Computed values

Cl6 In2 Li1 Np1 in C2/m by r2SCAN+U => modulus of the Np atomic spin moment with SO coupling 3.56 μB, total spin mag. moment incl. SO coupling 3.88 μB per formula unit